FeCo2CSn (P4/mmm, no. 123); revTPSS; near-Fermi-level density of states (DOS, window half-width ≈ 0.2 eV) 0.468 states/eV per atom; spin polarization near the Fermi level 11.72 %; largest atomic spin magnetic moment 1.500 Bohr magnetons
TaFeCaPbO6 (F-43m, no. 216), at 12 GPa; PBE; near-Fermi-level density of states (DOS, window half-width ≈ 0.2 eV) 0.385 states/eV per atom; spin polarization near the Fermi level -100 %
cadmium tin sulfide (CdSnS2) (P4mm, no. 99); rVV10 (remark: doubtful); near-Fermi-level density of states (DOS, window half-width ≈ 0.2 eV) 0.107 states/eV per atom
WTaP2I2 (P-6m2); PBE; near-Fermi-level density of states (DOS, window half-width ≈ 0.2 eV) 0.838 states/eV per atom
nickel magnesium germanide (Ni4MgGe) (P-6m2, no. 187); r²SCAN; near-Fermi-level density of states (DOS, window half-width ≈ 0.2 eV) 0.611 states/eV per atom
Al2B2Sb3P (P-6m2, no. 187); r²SCAN+D3(BJ) (remark: doubtful: it relaxed to a cell whose proportions differ from the given one's by over 8%); near-Fermi-level density of states (DOS, window half-width ≈ 0.2 eV) 0.363 states/eV per atom
1T-tantalum disulfide (P-3m1, no. 164); LDA; near-Fermi-level density of states (DOS, window half-width ≈ 0.2 eV) 0.448 states/eV per atom; average band velocity magnitude at EF 5.807 10⁵ m/s
Mn-Fe-Pt-Ni compound MnFePtNi (Pmmm, no. 47), +1.5% biaxial strain in the (001) plane, other dimensions held; PBE; near-Fermi-level density of states (DOS, window half-width ≈ 0.2 eV) 1.052 states/eV per atom; average band velocity magnitude at EF 2.952 10⁵ m/s; spin polarization near the Fermi level -52.00 %; largest atomic spin magnetic moment 3.421 Bohr magnetons; strain energy per atom 6.332 meV per atom; mean in-plane stress σ∥ (positive = tensile) 5.092 GPa
SrVBi2 (I4/mmm), -1.5% biaxial strain in the (001) plane; r²SCAN; near-Fermi-level density of states (DOS, window half-width ≈ 0.2 eV) 0.372 states/eV per atom; spin polarization near the Fermi level 77.10 %; largest atomic spin magnetic moment 2.716 Bohr magnetons
ZnSnN2 (zinc tin nitride) (P-6m2, no. 187); PBE+D3(BJ); near-Fermi-level density of states (DOS, window half-width ≈ 0.2 eV) 0.261 states/eV per atom; average band velocity magnitude at EF 2.877 10⁵ m/s
MnPdTi2O6 (R3), on the lattice of MnNiTi2O6; PBE; near-Fermi-level density of states (DOS, window half-width ≈ 0.2 eV) 0.838 states/eV per atom; spin polarization near the Fermi level 12.59 %; largest atomic spin magnetic moment 3.707 Bohr magnetons
Ge2C3 (R3m), -1.5% biaxial strain in the (0001) plane; LDA; near-Fermi-level density of states (DOS, window half-width ≈ 0.2 eV) 0.123 states/eV per atom
hexagonal tungsten carbide (P-6m2, no. 187), -4.5% biaxial strain in the (0001) plane, other dimensions held; LDA; near-Fermi-level density of states (DOS, window half-width ≈ 0.2 eV) 0.131 states/eV per atom
GdLaPt4 (F-43m); PBE (remark: doubtful); near-Fermi-level density of states (DOS, window half-width ≈ 0.2 eV) 0.388 states/eV per atom; spin polarization near the Fermi level -13.93 %
Ni3Cu3Sn2 (Amm2), +2.4% biaxial strain in the (100) plane, other dimensions held; PBE; near-Fermi-level density of states (DOS, window half-width ≈ 0.2 eV) 0.590 states/eV per atom; strain energy per atom 12.80 meV per atom; mean in-plane stress σ∥ (positive = tensile) 5.986 GPa
Mn3Pt (Pm-3m); PBEsol (remark: not the ground state); near-Fermi-level density of states (DOS, window half-width ≈ 0.2 eV) 1.206 states/eV per atom; average band velocity magnitude at EF 3.488 10⁵ m/s; spin polarization near the Fermi level 15.64 %; VRH shear modulus G 194.0 GPa; modulus of elasticity (Hill average) 476.8 GPa; c11 471.4 GPa
indium gallium oxide (InGaO2) (P3m1, no. 156); r²SCAN (remark: doubtful); near-Fermi-level density of states (DOS, window half-width ≈ 0.2 eV) 0.111 states/eV per atom
Ni (nickel) (Fm-3m, no. 225); PBE; near-Fermi-level density of states (DOS, window half-width ≈ 0.2 eV) 1.597 states/eV per atom; average band velocity magnitude at EF 2.945 10⁵ m/s; spin polarization near the Fermi level -78.96 %; largest atomic spin magnetic moment 0.666 Bohr magnetons [measured: ordered moment 0.6 μB (fcc, for Ni, 0 K, neutron diffraction)]
sodium lithium niobium selenide (NaLiNbSe2) (P3m1, no. 156); r²SCAN; near-Fermi-level density of states (DOS, window half-width ≈ 0.2 eV) 0.455 states/eV per atom
FeCl2 (ferrous chloride) (P42/mnm, no. 136), -0.8% biaxial strain in the (001) plane; PBE (remark: not the ground state; doubtful); near-Fermi-level density of states (DOS, window half-width ≈ 0.2 eV) 1.188 states/eV per atom; strain energy per atom 0.299 meV per atom
TiP-type ZrAs (P63/mmc); revPBE; near-Fermi-level density of states (DOS, window half-width ≈ 0.2 eV) 0.331 states/eV per atom
GaBBi2 (P3m1, no. 156); r²SCAN+rVV10; near-Fermi-level density of states (DOS, window half-width ≈ 0.2 eV) 0.201 states/eV per atom; average band velocity magnitude at EF 4.273 10⁵ m/s
VMoS3Se (P3m1, no. 156), -0.75% uniaxial strain along [1-100]; vdW-DF2; near-Fermi-level density of states (DOS, window half-width ≈ 0.2 eV) 0.179 states/eV per atom; spin polarization near the Fermi level -47.25 %; largest atomic spin magnetic moment 0.921 Bohr magnetons
Cs2Cu2Cl3I3 (Cm); PBE (remark: doubtful); near-Fermi-level density of states (DOS, window half-width ≈ 0.2 eV) 0.546 states/eV per atom; largest atomic spin magnetic moment 0.362 Bohr magnetons
lanthanum zinc aluminum carbide (La6ZnAlC2) (P4/mmm, no. 123); PBEsol; near-Fermi-level density of states (DOS, window half-width ≈ 0.2 eV) 1.049 states/eV per atom
copper tin oxide (CuSnO2) (P4mm, no. 99); LDA+U (remark: doubtful); near-Fermi-level density of states (DOS, window half-width ≈ 0.2 eV) 0.427 states/eV per atom
Cu-Al compound Cu2Al3 (P-3m1, no. 164); r²SCAN; near-Fermi-level density of states (DOS, window half-width ≈ 0.2 eV) 0.207 states/eV per atom
tantalum tin sulfide (TaSnS4), two-dimensional structure; LDA; near-Fermi-level density of states (DOS, window half-width ≈ 0.2 eV) 0.420 states/eV per atom
silver arsenide (AgAs) (P63/mmc, no. 194); PBE; near-Fermi-level density of states (DOS, window half-width ≈ 0.2 eV) 0.461 states/eV per atom; average band velocity magnitude at EF 6.864 10⁵ m/s
Nb3Mo3AgAl (Pmm2), +1.2% uniaxial strain along [010]; LDA; near-Fermi-level density of states (DOS, window half-width ≈ 0.2 eV) 1.084 states/eV per atom
GaAl3Sb4 (Pmm2); LDA; near-Fermi-level density of states (DOS, window half-width ≈ 0.2 eV) 0.545 states/eV per atom
A7 antimony, at 0.5 GPa; PBE (remark: doubtful: the k-mesh, or the interpolation on it, may be too coarse); near-Fermi-level density of states (DOS, window half-width ≈ 0.2 eV) 0.063 states/eV per atom